Formula	Space group	Theory	Energy of formation [eV/atom]	experiment
NaLi5P2	R-3m	LAK	-0.67	-
alpha-SrCN2	#62	r2SCAN+rVV10	-1.01	SrCN2 (phase not stated): formation enthalpy = -72.5 kcal/mol (298 K)
BaSr2Bi2	#164	DFT-r2SCAN	-1.14	-
UTeO6	#148	DFT-r2SCAN	-2.10	-
BaMn2N2	#139	DFT-HSE06	-0.49	-
CuGeTeO6	#5	DFT-r2SCAN	-1.18	-
GdHfF7	#4	DFT-r2SCAN	-4.21	-
ScCuSi	#189	DFT-r2SCAN	-0.70	-
Ba2EuSbO6	#225	DFT-r2SCAN	-2.74	-
AgHgSI	I212121	DFT-r2SCAN	-0.26	-
O3-type NaCrO2	-	DFT-HSE06	-2.18	formation enthalpy = -208.9 kcal/mol (298 K)
Li5Ni6Cu9	#166	DFT-r2SCAN	0.06	-
Be(N3)2	#122	DFT-r2SCAN	0.18	-
TlGeAsTe	#31	r2SCAN+rVV10	-0.10	-
Li6BN3	#8	DFT-r2SCAN	-0.68	-
Tl2HfO2F2	Cmmm	DFT-HSE06	-2.51	-